{"formula": "ordered Sn0.75Ge0.25S1.25Se0.75", "case": "free-standing 2D crystal", "xc": "revPBE", "remark": "doubtful: it includes the strain energy of another functional's geometry", "energy of mixing from Sn4S5Se3 and Ge4S5Se3 as such sheets [meV/atom]": 9.803}